Calculated properties

Task: estimate the r2SCAN meta-GGA result for InGa in Pmmn.
Answer: bandwidth of hyperbolic dispersion 0.00 eV and mean imaginary dielectric constant ε₂ due to interband transitions at wavelengths of 800 to 2500 nm 63

Task: estimate the r2SCAN meta-GGA result for Mn₃Ni₄Ga in I4/mmm, No. 139.
Answer: bandwidth of hyperbolic dispersion 0.00 eV and mean imaginary dielectric constant ε₂ due to interband transitions at wavelengths of 800 to 2500 nm 15

Task: estimate the r2SCAN meta-GGA result for YMg4Pd5 in P4/mmm.
Answer: bandwidth of hyperbolic dispersion 0.00 eV and mean imaginary dielectric constant ε₂ due to interband transitions at wavelengths of 800 to 2500 nm 29

Q: What does r2SCAN meta-GGA give for PrPdGa in Pnma?
A: The bandwidth of hyperbolic dispersion is 0.00 eV and the mean imaginary dielectric constant ε₂ due to interband transitions at wavelengths of 800 to 2500 nm is 50.